Calculated properties

BaCaCl4F16 in P422 was studied in r²SCAN+rVV10, where its mean atomic volume equals 17 Å³ per atom.

Within GW (G0W0 from r²SCAN), Cs5Li3Al6TiF30 in Cm (start: r²SCAN) is found to have a calculated bandgap of 10.0 eV.

Li3BaHoO4 in P2_1/m was studied in r²SCAN, where its mean atomic volume equals 12 Å³ per atom.

Within r²SCAN+rVV10, Y2ZnNiSe5 in P1 is found to have a mean atomic volume of 25 Å³ per atom.